Computed values

Compound, Symmetry, System, Theory, Result
BPO4, P1, -3% biaxial strain parallel to (001), DFT (PBEsol), longest distance from O to its first shell of neighbours 1.652 Å; strain normal to the (001) plane 0.842 %
ordered WS0.5Se1.5, Pmn21, -, PBE0@PBE, calculated smallest direct gap 2.287 eV
ordered In0.625Al0.375N, P3m1, "(0001) in-plane biaxial strain of +1.6%, no out-of-plane cell relaxation", DFT (PBE), mean electron effective mass 0.07 m_e
Ti2Si3C5, P3m1, +1.6% [1-100] uniaxial strain, DFT (PBE), "energy relative to the unstrained cell 2.787 meV/atom; uniaxial stress, positive in tension 4.956 GPa"